First-principles data

| compound | space group | functional | result |
|---|---|---|---|
| Mg6Ga2Al | C2/m | r2SCAN | Ga 4s PDOS at EF (states/eV/Ga atom) 0.086; Ga 4p PDOS at EF (states/eV/Ga atom) 0.46; Al 3p PDOS at EF (states/eV/Al atom) 0.35 |
| Ca3Pd2As3 | Cmcm | r2SCAN | Ca 3d PDOS at EF (states/eV/Ca atom) 0.15; Pd 4d PDOS at EF (states/eV/Pd atom) 0.26; As 4s PDOS at EF (states/eV/As atom) 0.006; As 4p PDOS at EF (states/eV/As atom) 0.40 |
| Cr3AlC | No. 221 | r2SCAN | Cr 3d PDOS at EF (states/eV/Cr atom) 0.62; Al 3p PDOS at EF (states/eV/Al atom) 0.006; C 2p PDOS at EF (states/eV/C atom) 0.020 |
| YSc5Ni6 | Cmmm | r2SCAN | Y 4d PDOS at EF (states/eV/Y atom) 0.55; Sc 3d PDOS at EF (states/eV/Sc atom) 0.55; Ni 3d PDOS at EF (states/eV/Ni atom) 0.44 |
| Cr5GeB2 | No. 140 | r2SCAN | Cr 3d PDOS at EF (states/eV/Cr atom) 0.40; Ge 4s PDOS at EF (states/eV/Ge atom) 0.016; Ge 4p PDOS at EF (states/eV/Ge atom) 0.082; B 2p PDOS at EF (states/eV/B atom) 0.034 |
| Y2Si | No. 63 | r2SCAN | Y 4d PDOS at EF (states/eV/Y atom) 0.34; Si 3p PDOS at EF (states/eV/Si atom) 0.052 |
| Ba2ZnSbS5 | No. 36 | r2SCAN+rVV10 | Ba 5d PDOS at EF (states/eV/Ba atom) 0.098; Zn 3d PDOS at EF (states/eV/Zn atom) 0.010; Sb 5s PDOS at EF (states/eV/Sb atom) 0.62; Sb 5p PDOS at EF (states/eV/Sb atom) 0.030; S 3p PDOS at EF (states/eV/S atom) 0.36 |
| V3AuN | Imma | r2SCAN | V 3d PDOS at EF (states/eV/V atom) 0.78; Au 5d PDOS at EF (states/eV/Au atom) 0.095; N 2p PDOS at EF (states/eV/N atom) 0.045 |
| MgHfCo2 | No. 225 | r2SCAN | Hf 5d PDOS at EF (states/eV/Hf atom) 0.40; Co 3d PDOS at EF (states/eV/Co atom) 0.27 |
| AuSn3As | C2/m | r2SCAN+rVV10 | Au 5d PDOS at EF (states/eV/Au atom) 0.098; Sn 5s PDOS at EF (states/eV/Sn atom) 0.084; Sn 5p PDOS at EF (states/eV/Sn atom) 0.40; As 4s PDOS at EF (states/eV/As atom) 0.056; As 4p PDOS at EF (states/eV/As atom) 0.16 |
| TaCoB2 | No. 62 | r2SCAN | Ta 5d PDOS at EF (states/eV/Ta atom) 0.37; Co 3d PDOS at EF (states/eV/Co atom) 0.70; B 2p PDOS at EF (states/eV/B atom) 0.088 |
| MgNi15Al4 | No. 123 | r2SCAN | Ni 3d PDOS at EF (states/eV/Ni atom) 0.53; Al 3p PDOS at EF (states/eV/Al atom) 0.13 |
| LaNiCuGa2 | No. 129 | r2SCAN | La 5d PDOS at EF (states/eV/La atom) 1.07; La 4f PDOS at EF (states/eV/La atom) 0.087; Ni 3d PDOS at EF (states/eV/Ni atom) 0.77; Cu 3d PDOS at EF (states/eV/Cu atom) 0.14; Ga 4s PDOS at EF (states/eV/Ga atom) 0.050; Ga 4p PDOS at EF (states/eV/Ga atom) 0.68 |
| Ti2VIr | No. 123 | r2SCAN | Ti 3d PDOS at EF (states/eV/Ti atom) 0.71; V 3d PDOS at EF (states/eV/V atom) 0.78; Ir 5d PDOS at EF (states/eV/Ir atom) 0.22 |
| Zr3Au2Al4 | No. 12 | r2SCAN | Zr 4d PDOS at EF (states/eV/Zr atom) 0.95; Au 5d PDOS at EF (states/eV/Au atom) 0.12; Al 3p PDOS at EF (states/eV/Al atom) 0.18 |
| Eu2GaI | No. 11 | r2SCAN+rVV10 | Eu 5d PDOS at EF (states/eV/Eu atom) 0.36; Eu 4f PDOS at EF (states/eV/Eu atom) 0.40; Ga 4s PDOS at EF (states/eV/Ga atom) 0.004; Ga 4p PDOS at EF (states/eV/Ga atom) 0.30; I 5p PDOS at EF (states/eV/I atom) 0.018 |